a-Si3N4 surface bearing 4.3 NH2 groups and 4.3 NH groups per nm², reaction N-H* + HfCp2Me2 → N-Hf(C5H5)2Me* + CH4 (HfCp2Me2 = bis(cyclopentadienyl)dimethylhafnium) at a full inhibitor layer of acetic acid (bound by AcOH + NH2* → C2H3O2* + NH3; 4.3 per nm²), less one molecule per cell,, 1.16 nm² cell
functional: rev-vdW-DF2//r²SCAN+rVV10
remark: not checked against measurements; its edge-sharing tetrahedra may be unusually reactive; one patch of a glass that a learned potential made; the slab has a lower form
transition-state energy relative to the separated reactants: 0.85 eV
energy barrier with respect to the adsorbed state: 1.65 eV
ΔE‡ shift of the TS level by the inhibitor (inhibited − uninhibited, best site on each): 0.67 eV
ΔEr for forming the adsorbed products from the non-interacting reactants: -1.21 eV
overall energy change of reaction from isolated reactants to isolated products: -1.05 eV